First-principles data

DFT (r2SCAN) gives an O atom (neighbours Ga at 1.87 Å (which has 3 O), Zn at 1.98 Å (4 O), Zn at 2.01 Å (4 O), Zn at 2.11 Å (6 O); 2.68 Å from the defect) at an O vacancy (charge +1; the missing O was bonded to 1 In, 1 Ga and 1 Zn; nearest metals Ga at 1.7 Å, Zn at 2.1 Å, In at 2.2 Å, Zn at 2.8 Å and Zn at 3.0 Å) in amorphous InGaZnO4 (remark: a learned potential made the glass; this form is never the stable one in HSE06) a local s spin magnetization inside the PAW sphere of 0.004 electrons and an α minus β p-electron population in the atom's PAW sphere of 0.048 electrons.

r²SCAN+rVV10 predicts that polar orthorhombic HfO₂ (space group 29) with a cation-site Si fraction of 6.25% ((001) film, +1% biaxial strain, Hf₃₀Si₂O₆₄ SQS cell, single domain, axis 1 = long axis, axis 3 ∥ P (fluorite reference)) (remark: not checked against measurements; the polar phase is strongly distorted) has a stiffness tensor element c11 of 246 GPa, a stiffness tensor element c22 of 387 GPa, a stiffness tensor element c33 of 385 GPa, a stiffness tensor element c23 of 140 GPa, a stiffness tensor element c13 of 79 GPa and a stiffness tensor element c12 of 101 GPa.

r²SCAN+rVV10 gives the reaction Hf(OtBu)4 → C16H35HfO4* + H* (by C-H scission; Hf(OtBu)4 = tetrakis(tert-butoxo)hafnium) at a full inhibitor layer of 3-hexyne (bound by hexyne → C6H9* + ½ H2; 3.4 per nm²) on bare W(110) (1.48 nm² cell) a transition-state Bader charge of the reacting C atom of -0.27 e and a transition-state Bader charge of the reacting H atom of -0.19 e.

rev-vdW-DF2//r²SCAN+rVV10 gives the reaction [C5H13O2Si]* + Ru(tmm)(CO)3 → [C5H13O2Si]Ru(tmm)(CO)2* + CO (Ru(tmm)(CO)3 = tricarbonyl(trimethylenemethane)ruthenium) at a full inhibitor layer of trimethoxy(propyl)silane (bound by Si(nPr)(OMe)3 + H* → SiC5H13O2* + CH4O; 2.8 per nm²), less one molecule per cell, on amorphous SiO2 with 4.1 OH per nm² (1.45 nm² cell) (remark: not checked against measurements; an unconfirmed saddle; one patch of a glass that a learned potential made; the slab has a lower form) a transition-state energy referenced to the reactants at infinite separation of 1.37 eV and a ΔE‡ (from the adsorbed state) of 2.14 eV.

scalar-relativistic CCSD(T) predicts that the isolated neutral Cl–Ni diatomic system (lowest-lying state found, measured from the free-atom dissociation limit) (remark: not checked against measurements) has an interatomic potential at 1.1 Å of 35.30 eV, an interatomic potential at 1.2 Å of 21.30 eV, an interatomic potential at 1.3 Å of 12.08 eV, an interatomic potential at 1.4 Å of 5.994 eV, an interatomic potential at 1.5 Å of 2.013 eV and an interatomic potential at 1.6 Å of -0.530 eV.

optB88-vdW//rev-vdW-DF2 gives MoO2 adsorbed on Mo/Si-terminated tetragonal MoSi2(110) (remark: the same calculation in rev-vdW-DF2 missed its lab check on binding energies) a Gibbs free energy change on adsorption (harmonic) at 200 °C and 10 Pa of -4.03 eV, a Gibbs free energy change on adsorption (harmonic) at 300 °C and 10 Pa of -3.75 eV and a Gibbs free energy change on adsorption (harmonic) at 400 °C and 10 Pa of -3.47 eV.

r²SCAN+rVV10 predicts that charge-compensated Al-doped tetragonal HfO₂ (P42/nmc) with Al on 6.25% of cation sites and vacancies on 1.56% of O sites (fully relaxed, single Hf₃₀Al₂O₆₃ SQS) (remark: not checked against measurements; the tetragonal cell is distorted, and is tetragonal only on average) has an ε_∞ (mean) of 4.63.

CCSD(T)//ωB97X-D3(BJ) predicts that electron-impact cracking of CrOBr₂ gas to CrOBr⁺ + Br + 2e⁻ (remark: not checked against measurements; some of this molecule's thresholds have a large triples correction; spin-contaminated; a ground state's spin is unsure) has a thermodynamic threshold energy at 0 K of 12.16 eV.

r²SCAN+rVV10 gives interfacial Al in a coherent heterostructure of Cu(111) and two h-BN layers (one impurity atom per 0.66 nm², near-coincidence match of 1:1 surface cells, in-plane rotation 0°, misfit accommodated by straining BN 0.7% and 0.7%) (remark: the same calculation in r2SCAN missed its lab check; an idealized interface, with no sites tried inside the BN; may not be fully relaxed; includes a transfer of charge that parted faces wouldn't have) a solute-induced change in the work of separation per solute atom in the Rice-Wang model, solute on the BN side after fracture (negative = embrittling) of 4.21 eV and a change in work of separation per unit area, solute on the BN fracture surface of 1.02 J m⁻².

rev-vdW-DF2//r²SCAN+rVV10 predicts that the reaction aniline → C6H6N* + H* (by C-H scission) on clean (101̄0) facet of Ru (in-plane cell area 0.92 nm²) (remark: r2SCAN+rVV10 missed its lab check on barriers; its electronic state is in doubt; r2SCAN+rVV10's magnetism here may be an artefact) has a ΔE‡ (from the adsorbed state) of 0.27 eV and a transition-state energy referenced to the reactants at infinite separation of -2.60 eV.

HSE06 + Boltzmann transport with a constant relaxation time gives cubic Al₂IrLi (Fm3̄m) (crystal structure from r2SCAN) (remark: the same calculation in r2SCAN missed its lab check on Hall coefficients for a constant mean free path) an ordinary Hall coefficient for ω_cτ ≪ 1 at 295 K (R_H < 0 for electrons) of 0.703 ×10⁻¹⁰ m³/C.

DD-r²SCAN gives interstitial W in 4H-SiC (P63mc) (net spin 0 μB at charge +2 and 1 μB at charge +1) a (+2/+1) double donor level above the valence band of 1.32 eV and a (+2/+1) double donor level below the conduction band of 2.19 eV.

vdW-DF2 gives NH adsorbed on bare RuAl(110) (coverage 1.00 per nm², intact) a shortest bond from adsorbate N to surface Ru of 2.10 Å.

B2GP-PLYP-D3(BJ)//ωB97X-D3(BJ) gives the gas-phase electron-impact dissociative ionization InFBr + e⁻ → F⁺ + InBr + 2e⁻ (remark: not checked against measurements) a thermodynamic threshold energy at 0 K of 20.03 eV.

transition-state theory on optB88-vdW//r²SCAN+rVV10 gives the reaction aniline → aniline* (which only swaps a proton with the surface) on amorphous TiO2 with 4.1 OH per nm² (1.46 nm² cell, gas at 10 Pa) (remark: r2SCAN+rVV10 missed its lab check on sticking probabilities; one patch of a glass that a learned potential made; the saddle may be that of another motion; the step only swaps a proton, and leaves the molecule whole; with estimated vibrations) a log10 of the first-order rate constant for reaction of the adsorbed species, in s⁻¹, at 250 °C of 1.3.

hybrid DFT (HSE06) gives oxygen-vacancy–hydrogen complex near the interface of an amorphous HfO₂ film on amorphous In₃GaZn₂O₈ (within non-crystalline HfO₂, 5.1 Å from interface no. 1) (remark: one site in one model; shallow levels aren't counted; the passivant doesn't stay bonded at the defect) an only stable charge state within the gap of amorphous In₃GaZn₂O₈ of 3 e.

rev-vdW-DF2 gives Bi on Se's site in free-standing monolayer InSe (remark: not checked against measurements) a neutral defect formation energy (solid bismuth and solid selenium references) of 2.20 eV.

RPBE//rev-vdW-DF2 gives monoclinic NbF₅ (C2/m) (remark: not checked against measurements; has imaginary modes) a heat of formation at 298 K from solid niobium and F₂ gas at 1 bar, with harmonic phonons of -3.002 eV atom⁻¹.

LAK on r²SCAN geometries gives an O atom (bonded to 3 In; 2.97 Å from the defect) at an O vacancy (charge +2; the missing O was bonded to 2 In, 1 Ga and 1 Zn; nearest metals Zn at 2.1 Å, In at 2.5 Å, In at 2.5 Å, Ga at 2.7 Å and In at 3.5 Å) in non-crystalline In–Ga–Zn oxide with [In]:[Ga]:[Zn] = 3:1:1 (remark: such values missed their lab check; a learned potential made the glass; includes a lasting rearrangement of the glass) an electric quadrupole coupling constant C_Q of the O-17 nucleus of 4.35 MHz.

TASK on r²SCAN geometries gives the Ia-3 phase of In₂O₃ in which antimony substitutes for 6.25% of the indium atoms (1.9×10²¹ dopants per cm³) (uncharged dopants in a regular array, each next to 6 oxygen atoms, r2SCAN lattice as before doping, SOC ignored) (remark: not checked against measurements) a calculated average position of the impurity-derived gap band with respect to the valence band top of 2.44 eV, a calculated lower edge of the impurity band (IB) in the bandgap relative to E_V of 1.79 eV, a calculated top of the impurity band in the band gap, measured from the valence band maximum of 2.60 eV, a filling fraction of the dopant-induced band in the gap of 100 %, a Sb character of the in-gap impurity band of 32 % and a weight of the in-gap impurity band on the neighbors of Sb of 50 %.

hybrid DFT (HSE06) gives aluminum- and silicon-doped Pca2_1 HfO₂ with the two dopants on 6.25% and 3.12% of the cation sites respectively and 1.56% of the O sites vacant for charge compensation (fully relaxed, single Hf₂₉Al₂SiO₆₃ SQS) (remark: the polar phase is strongly distorted) a ⟨ε^S⟩, static relative permittivity of 25.4, a κ along the long axis a (static, fixed strain) of 18.5, a low-frequency dielectric constant along [010], clamped cell of 25.7 and a static dielectric tensor component ε_33 at fixed strain, with 3 along the polar axis c of 32.1.

harmonic transition-state theory on rev-vdW-DF2 gives the reaction Ti(NH3)F4* → Ti(NH2)F4* + H* on N/Ti-terminated TiN(100) (remark: this method missed its lab check on barriers) a log₁₀ of the forward rate constant k_f (s⁻¹) at 200 °C of -2.0, a log₁₀ of the forward rate constant k_f (s⁻¹) at 300 °C of 0.3, a log₁₀ of the forward rate constant k_f (s⁻¹) at 400 °C of 2.0 and a log10 k_b (s⁻¹ per site, unit coverages) at 300 °C of 4.3.

r²SCAN on r²SCAN+rVV10 geometries gives a free-standing (010) slab of antipolar orthorhombic (Pbca) ZrO₂ with 6 cation layers (indexing cell 10.1 Å × 5.3 Å × 5.1 Å, H₂O uptake of 2 per 51 Å² per side) (remark: the same calculation in r2SCAN+rVV10 missed its lab check) a γ_surf (mean of both faces, relative to the crystal and free H2O at 0 K) of 0.4 J m⁻² and a ΔE_ads per H₂O vs. the bare slab (exothermic if negative) of -2.103 eV.

harmonic transition-state theory on optB88-vdW//rev-vdW-DF2 gives RhCl₃(a) → RhCl₂(a) + Cl(a) on RhAl(110)-Al/Rh (remark: the same calculation in rev-vdW-DF2 missed its lab check on barriers; it probably has a faster way to split) a log₁₀ of the forward rate constant k_f (s⁻¹) at 200 °C of 12.0, a log₁₀ of the forward rate constant k_f (s⁻¹) at 300 °C of 12.1, a log₁₀ of the forward rate constant k_f (s⁻¹) at 400 °C of 12.2, a log10 k_b (s⁻¹ per site, unit coverages) at 300 °C of 4.4 and a common logarithm of the reaction probability per molecule striking the surface from the gas at 300 °C of 0.0.